compound; space group; functional; result; expt.
NiPd; R-3m; LDA (VWN); "electronic density of states near the Fermi level (within about 0.2 eV) 1.668 states/eV per atom; avg. Fermi velocity vF 2.859 10⁵ m/s; spin polarisation in the vicinity of the Fermi level -73.19 %; maximum local spin moment 0.778 μB"; -
InS; I4/mcm; PBEsol; "crystal density 5.065 g/cm³; mean nearest-neighbor separation 2.685 Å; a-axis lattice constant 7.673 Å; c-axis length 6.544 Å; mean distance d_avg of the 2 nearest atoms from the S site 2.489 Å"; InS (orthorhombic, Pnnm): density 5.2 g/cm³ (298 K)